First-principles data

We ran r²SCAN on double perovskite NaLa₂TaO₆ (-0.8% biaxial strain parallel to (010)) and found that its static dielectric constant is 25.4.